First-principles data

- MoO2Cl2 on the unpassivated (10-10) face of wurtzite ZnO, coverage 0.75 per nm², intact: ωB97M-V//r2SCAN+rVV10 (remark: not checked against measurements; partly dissociated, with a bond stretched by over 18%; at best metastable, as a reacted form is lower in r2SCAN+rVV10) adsorption energy, negative when adsorption is favourable -2.78 eV
- CO adsorbate on a clean amorphous InGaZnO4 substrate, coverage 0.86 per nm², intact: HSE06-D3//r2SCAN+rVV10 (remark: not checked against measurements; one small patch, and a learned potential made the glass; a bond of the surface opens) adsorption energy, negative when adsorption is favourable -1.15 eV
- SiH3Cl(ads) on Si-terminated t-MoSi2(112) (F precoverage = 14.5 nm⁻²), 1.24 nm² cell: optB88-vdW//rev-vdW-DF2 (remark: the same calculation in rev-vdW-DF2 missed its lab check on clean surfaces; the surface itself rearranges; the layer has a lower arrangement that the search missed; may include a further rebuilding of the surface) surface binding energy of the adsorbate, E_b (negative if bound) -0.46 eV, ΔE_ads relative to the clean surface (positive = weaker adsorption) -0.06 eV
- SiH3(NEt2) adsorbed on hydroxylated monoclinic HfO2(-111), with 2.3 terminal OH and 2.3 bridging OH per nm², coverage 0.76 per nm², intact: r2SCAN+rVV10 (remark: not checked against measurements) adsorption energy, negative when adsorption is favourable -1.55 eV
- amorphous Al2O3 with 7.2 F per nm², with adsorbed NH2, coverage 0.90 per nm², intact: ωB97M-V//r2SCAN+rVV10 (remark: not checked against measurements; one small patch, and a learned potential made the glass; the surface is metastable, as it has a lower form) adsorption energy, negative when adsorption is favourable -1.42 eV
- SiI3N(C(CH3)(NCH(CH3)2))(CH(CH3)2) adsorbed on the mixed Ni/Si termination of NiSi(111): r2SCAN+rVV10//rev-vdW-DF2 (remark: the same calculation in rev-vdW-DF2 missed its lab check; a lower, chelated state may have been missed) surface binding energy of the adsorbate, E_b (negative if bound) -0.87 eV, formation energy against CH4(g), NH3(g), SiH4(g), HI(g) and H2(g) 4.05 eV
- AlEt3 adsorbed on bare TiN(111), ending in Ti, coverage 1.08 per nm², intact: vdW-DF2 (remark: the same calculation in r2SCAN+rVV10 missed its lab check; the program warned about an electronic state; may include a change of the slab's magnetic state; counts from the monomer, though the vapour can be largely dimers; at best metastable, as a reacted form is lower in r2SCAN+rVV10) adsorption energy, negative when adsorption is favourable -1.58 eV
- C2H6 adsorbed on Ir(111), with a quarter layer of O in fcc hollows (2×2), coverage 0.98 per nm², intact: RPBE (remark: not checked against measurements) adsorption energy, negative when adsorption is favourable -0.02 eV
- NH3 on Mo(110) with 10.7 preadsorbed O atoms per nm², 1.12 nm² cell: RPBE//rev-vdW-DF2 (remark: the same calculation in rev-vdW-DF2 missed its lab check on clean surfaces; the layer has a lower arrangement that the search missed) surface binding energy of the adsorbate, E_b (negative if bound) -0.83 eV, ΔE_ads relative to the clean surface (positive = weaker adsorption) -0.17 eV
- Al(CH3CH(CH2)CH3)2(N(CH3)2) adsorbed on Al/Sc-terminated Al3Sc(111): RPBE//rev-vdW-DF2 (remark: the same calculation in rev-vdW-DF2 missed its lab check) surface binding energy of the adsorbate, E_b (negative if bound) -0.05 eV, ΔE_form (ref. Al(s), CH4(g), NH3(g), H2(g)) 8.44 eV
- RuCpEt(CO)2 adsorbed on hydroxylated anatase TiO2(001), with 4.7 terminal OH per nm², coverage 0.78 per nm², intact: ωB97M-V//r2SCAN+rVV10 (remark: not checked against measurements; the real surface's reconstruction is left out) adsorption energy, negative when adsorption is favourable -0.85 eV
- SiHMe3 adsorbed on β-Si3N4(0001) with 6.0 OH and 6.0 NH per nm², coverage 0.67 per nm², intact: HSE06-D3//r2SCAN+rVV10 (remark: not checked against measurements; the surface is metastable, as it has a lower form) adsorption energy, negative when adsorption is favourable -0.64 eV
- Sr(C5Me5)2 adsorbed on α-cristobalite SiO2(101) with 4.9 single silanols per nm², coverage 0.61 per nm², intact: ωB97M-V//r2SCAN+rVV10 (remark: the same calculation in r2SCAN+rVV10 missed its lab check; at best metastable, as a reacted form is lower in r2SCAN+rVV10) adsorption energy, negative when adsorption is favourable -1.43 eV
- NH2 adsorbed on θ-TaN(0001), with a full layer of NH in the places of the next N, coverage 1.12 per nm², intact: vdW-DF2 (remark: not checked against measurements; an idealized termination; at best metastable, as a reacted form is lower in r2SCAN+rVV10; a bond of the surface opens) adsorption energy, negative when adsorption is favourable -0.50 eV
- H2O/Si(100) adsorption system, bare p(2×2) substrate with buckled dimers, coverage 0.85 per nm², intact: r2SCAN+rVV10 (remark: this method missed its lab check) adsorption energy, negative when adsorption is favourable -0.94 eV
- aniline adsorbed on Ru(0001), with a full layer of H in fcc hollows, coverage 0.99 per nm², intact: rev-vdW-DF2 (remark: not checked against measurements) adsorption energy, negative when adsorption is favourable -0.69 eV
- EtOH adsorbed on bare CoSi2(111), ending in a Si-Co-Si trilayer, coverage 0.91 per nm², intact: r2SCAN+rVV10 (remark: not checked against measurements) adsorption energy, negative when adsorption is favourable -0.88 eV
- SiH4 on unpassivated Ge(111) (2×2) with adatoms and rest atoms, coverage 0.60 per nm², intact: ωB97M-V//r2SCAN+rVV10 (remark: the same calculation in r2SCAN+rVV10 missed its lab check) adsorption energy, negative when adsorption is favourable -0.33 eV
- C6H6 on Si-terminated TiSi(210) (b < c < a setting): RPBE//rev-vdW-DF2 (remark: the same calculation in rev-vdW-DF2 missed its lab check) surface binding energy of the adsorbate, E_b (negative if bound) 0.22 eV, E_f (vs. CH4(g), H2(g)) 7.22 eV
- NiCp2 adsorbed on Ni-terminated δ-Ni2Si(100) (axes b < a < c) precovered with 6.4 CH3 per nm², 1.57 nm² cell: r2SCAN+rVV10//rev-vdW-DF2 (remark: the same calculation in rev-vdW-DF2 missed its lab check on clean surfaces) surface binding energy of the adsorbate, E_b (negative if bound) -0.71 eV, ΔE_ads relative to the clean surface (positive = weaker adsorption) 0.89 eV
- In(acac)3 adsorbed on bare β-Ga2O3(010), coverage 0.49 per nm², intact: r2SCAN+rVV10 (remark: not checked against measurements; partly dissociated, with a bond stretched by over 18%; the surface is metastable, as it has a lower form) adsorption energy, negative when adsorption is favourable -5.68 eV
- Hf(NMe2)4 adsorbed on bare monoclinic WO3(001), coverage 0.92 per nm², intact: RPBE-D3//r2SCAN+rVV10 (remark: not checked against measurements; the gap nearly closes, so it's sensitive to the cell and method) adsorption energy, negative when adsorption is favourable -1.18 eV
- H2 on clean AlN(10-10), coverage 1.08 per nm², intact: ωB97M-V//r2SCAN+rVV10 (remark: not checked against measurements; at best metastable, as a reacted form is lower in r2SCAN+rVV10) adsorption energy, negative when adsorption is favourable -0.27 eV
- atomic Cl adsorbate on a free-standing single layer of WSe2, coverage 0.66 per nm²: rev-vdW-DF2//r2SCAN+rVV10 (remark: not checked against measurements) adsorption energy, negative when adsorption is favourable -1.12 eV, adsorption energy relative to ½ Cl2 0.30 eV
- H2 adsorbed on Rh(111) precovered with 3.0 CH2CHCH2 per nm², 1.01 nm² cell: rev-vdW-DF2 (remark: this method missed its lab check on clean surfaces; an adsorbed state may be short-lived; it may split as it lands) surface binding energy of the adsorbate, E_b (negative if bound) -0.30 eV, ΔE_ads relative to the clean surface (positive = weaker adsorption) 0.16 eV
- SiCl4 adsorption complex on an isolated two-dimensional MoSe2 single layer, coverage 0.66 per nm², intact: HSE06-D3//r2SCAN+rVV10 (remark: not checked against measurements) adsorption energy, negative when adsorption is favourable -0.64 eV
- SiH3(NiPr2) on clean MgO(100), coverage 0.71 per nm², intact: rev-vdW-DF2//r2SCAN+rVV10 (remark: not checked against measurements) adsorption energy, negative when adsorption is favourable -0.74 eV
- SiH2Me2 adsorbed on bare Cu(111), coverage 1.14 per nm², intact: vdW-DF2 (remark: the same calculation in r2SCAN+rVV10 missed its lab check) adsorption energy, negative when adsorption is favourable -0.33 eV
- SiF4 adsorbed on hydroxylated rutile SnO2(110), with 4.7 terminal OH and 4.7 bridging OH per nm², coverage 0.78 per nm², intact: HSE06-D3//r2SCAN+rVV10 (remark: not checked against measurements; depends on the slab's thickness) adsorption energy, negative when adsorption is favourable -0.49 eV
- EtOH adsorbed on bare Cu2O(111), coverage 0.81 per nm², intact: RPBE-D3//r2SCAN+rVV10 adsorption energy, negative when adsorption is favourable -1.24 eV
- SiHMe3 adsorbed on a free monolayer of MoS2, coverage 0.72 per nm², intact: r2SCAN+rVV10 (remark: not checked against measurements) adsorption energy, negative when adsorption is favourable -0.32 eV
- Ni(iPr-amd)2 adsorbed on Al/Ni-terminated NiAl(110) precovered with 0.6 iPr-amd per nm², 1.64 nm² cell, iPr-amd: N,N'-diisopropylacetamidinate: r2SCAN+rVV10//rev-vdW-DF2 (remark: the same calculation in rev-vdW-DF2 missed its lab check on clean surfaces) surface binding energy of the adsorbate, E_b (negative if bound) -1.15 eV